First-principles data

HSE06, intrinsic part, bands filled at 300 K run on HfCu₂P₂ (P3̄m1) finished: intrinsic spin Hall conductivity calculated with HSE06 = -81 ħ/e S/cm, SHC for spin along the spin-current direction (HSE06) = 41 ħ/e S/cm
GGA-PBE run on Li₂Pd₂Sn (R3̄m) finished: crystallographic density D_x = 7.17 g/cm^3, energy relative to competing phases = 22 meV atom⁻¹, cohesive energy of the solid = 3.32 eV/atom, density of states at the Fermi level = 0.33 per eV per atom
HSE run on CeHg3Se2F6 (P321) finished: calculated E_g^dir = 1.75 eV
r2SCAN+rVV10 run on Sr₂NiTiO₆ (Fm3̄m) finished: crystallographic density D_x = 5.68 g/cm^3, energy relative to competing phases = 53 meV atom⁻¹, cohesive energy of the solid = 5.80 eV/atom
optB86b-vdW run on Li₄AgH₃ (R3̄m) finished: volume = 10.2 Å^3/atom
r2SCAN+rVV10 run on Cs₂Ni₃As₃ (P6̄m2) finished: net magnetic moment μ = 0.00 μ_B/atom
r²SCAN run on MgPd6BBi (P4/nmm) finished: E_form = -0.41 eV/atom
DD-r2SCANH with spin-orbit coupling run on defect chalcopyrite HgAl₂Te₄ finished: calculated band gap E_g = 1.85 eV